Calculated properties

Y$_{3}$Zn$_{2}$Ga (P4/mmm, #123) / r2SCAN meta-GGA / formation energy from the elements -0.50 eV per atom
CuGaC$_{4}$P$_{4}$ (P$\bar{4}$3m, #215) / r2SCAN+D3(BJ)-ATM / formation energy from the elements 1.11 eV per atom
CoPd$_{3}$Ni$_{4}$ (P4/mmm, #123) / HSE06 hybrid DFT (remark: doubtful: the cell isn't fully relaxed) / formation energy from the elements -0.16 eV per atom
CoGe$_{2}$ (Fm$\bar{3}$m, #225) / mBEEF (remark: doubtful: it includes the strain energy of another functional's geometry) / formation energy from the elements -0.18 eV per atom
RbK3Na2P2 (P3m1, no. 156) / r2SCAN-L / formation energy from the elements -0.37 eV per atom
SrCaOTe (P6$_{3}$mc, #186) / r2SCAN meta-GGA / formation energy from the elements -2.25 eV per atom
Co$_{4}$Al$_{3}$Ge (P4/mmm, #123) / MACE-MPA-0 (machine-learned potential) / formation energy from the elements -0.48 eV per atom
HfS (F$\bar{4}$3m, #216) / MACE-MPA-0 (machine-learned potential) / formation energy from the elements -0.87 eV per atom
ZnTlAlS$_{3}$Te (P1, #1) / r2SCAN+rVV10 / formation energy from the elements -0.72 eV per atom
CaYPt$_{2}$ (P4/mmm, #123) / HSE06 hybrid DFT / formation energy from the elements -1.15 eV per atom
MoSe$_{3}$ (Im$\bar{3}$, #204) / PET-OMAD-S (machine-learned potential) / formation energy from the elements -0.26 eV per atom
Y$_{3}$CuAl$_{3}$Ge$_{2}$ (P$\bar{6}$2m, #189) / AM05 / formation energy from the elements -0.70 eV per atom